DFT results

We ran transition-state theory on HSE06-D3(BJ)//r2SCAN+rVV10 on the reaction Mo(CO)6 → Mo(CO)5* + CO on low-cristobalite SiO2(101) carrying 4.9 surface-bound NH2 species per nm² (surface cell area 1.63 nm², p = 10 Pa) (remark: r2SCAN+rVV10 missed its lab check on sticking probabilities; the slab has a lower form; the surface is metastable, as it has a lower form) and found that its kB T² d ln k/dT for the reaction from the adsorbed state at 250 °C is 1.12 eV, its lg(k/s⁻¹) for the reaction starting from the adsorbed state, 250 °C is 1.9, its log10 kr (reverse reaction, kr in s⁻¹) at 250 °C is 5.6 and its log10 γ (γ = reaction probability per collision) at 250 °C is -10.4. When the reaction O-H* + MoF6 → O-MoF5* + HF on aminated monoclinic HfO2(001), with 3.8 bridging NH2 and 3.8 bridging OH per nm² (1.06 nm² cell, gas at 10 Pa) is calculated with transition-state theory on optB88-vdW//r2SCAN+rVV10 (remark: r2SCAN+rVV10 missed its lab check on sticking probabilities; a lower path may exist; includes a surface proton's move; the slab has a lower form), the kB T² d ln k/dT for the reaction from the adsorbed state at 250 °C is 0.71 eV and the lg(k/s⁻¹) for the reaction starting from the adsorbed state, 250 °C is 6.4.